crystal	system	functional	remark	result
TiO2:Si (rutile, 1 Si_Ti in 8 f.u.)	(110)-oriented film, pseudomorphic on RuO2, P1 symmetry, axes of the ideal rutile cell with a ≤ b	LDA	not checked against measurements; for one orientation of the dopants; undoped rutile TiO2 comes out much too soft; includes local shifts around the defects	average polar displacement of Ti along a 0.009 Å; site-averaged Ti polar displacement δb 0.007 Å; mean polar displacement Δ_Ti along c 0.066 Å
the reaction SiI3N(CH3)2* → SiI2N(CH3)2* + I* on Si-terminated NbSi2(10-12)	-	RPBE//rev-vdW-DF2	further bonds break past the saddle	ETS relative to the gas-phase reactant 0.66 eV
pristine NiAl(110)	C atom (bonded to 2 O, and to Ni of the surface) of intact adsorbed CO2, adsorbed at an areal density of 1.08/nm²	PBEsol ΔSCF on r2SCAN+rVV10 geometries	not checked against measurements; at best metastable, as a reacted form is lower	C 1s binding energy shift relative to C bonded to 2 O in gas-phase CO2, with the work function of the adsorbate-free surface added -5.81 eV
decomposition of adsorbed SiBrCl2 to adsorbed SiBrCl and adsorbed Cl on the silicon-terminated (10-11) face of hexagonal MoSi2	-	harmonic transition-state theory on r2SCAN+rVV10//rev-vdW-DF2	the same calculation in rev-vdW-DF2 missed its lab check on barriers; the surface itself rearranges	lg(k_fwd/s⁻¹) at 200 °C 9.7; lg(k_fwd/s⁻¹) at 300 °C 10.3; lg(k_fwd/s⁻¹) at 400 °C 10.7; log10 of the backward rate constant in site⁻¹ s⁻¹ at 300 °C and unit coverages 1.7
NH4⁺-assisted cleavage by F⁻ of the Si–O bond in a Si(OH)F2-OSiH3 cluster representing SiO2 in water	3 additional explicit water molecules, 1 M preassociated etchant, associative pathway	r2SCAN-D4/SMD//B3LYP-D4	this method missed its lab check; the vibrations don't confirm a saddle	ΔG_TS4 relative to the sum of the isolated reactants (Si-O scission, T = 25 °C) 28.9 kJ mol⁻¹
elementary step SiCl2* + * → SiCl* + Cl* on W(110)	-	rev-vdW-DF2	this method missed its lab check; further bonds break past the saddle	forward activation barrier from the adsorbed reactant 0.04 eV; ETS relative to the gas-phase reactant -3.05 eV
clean Mo(110) surface	MoCl5 adsorbed on a full inhibitor layer of hexanethiol (bound by HexSH → C6H13* + S* + ½ H2; 2.6 per nm²), slab cell with a surface area of 1.54 nm²	transition-state theory on r2SCAN+rVV10	not checked against measurements; the adsorbed precursor is ionized, so this holds only at about one per cell; with estimated vibrations	molecular desorption activation energy from the local Arrhenius slope at 400 °C 1.87 eV; base-10 logarithm of the Arrhenius A factor for non-dissociative desorption in s⁻¹ at 400 °C 16.8; log10 of the molecular desorption rate constant in s⁻¹ at 250 °C -1.2; log10 of the molecular desorption rate constant in s⁻¹ at 400 °C 2.9; log10 of the molecular desorption rate constant in s⁻¹ at 550 °C 5.4
Ir(111)-(2×2) with 0.25 ML of O in fcc sites	surface Ir atom (bonded to 9 Ir, and to Cl of the adsorbate; 1.2 Å below the adsorbate-free surface's top heavy atom; one of 2 alike) beside intact adsorbed TaCl5, adsorbed at an areal density of 0.98/nm²	RPBE ΔSCF on r2SCAN+rVV10 geometries	its lab check passed, but had no case like this; at best metastable, as a reacted form is lower; a bond of the surface opens	binding energy Eb of the iridium 4f7/2 level with respect to the Fermi energy after calibration to one experimental line 60.50 eV; ΔBE(Ir 4f7/2) vs. the substrate peak -0.31 eV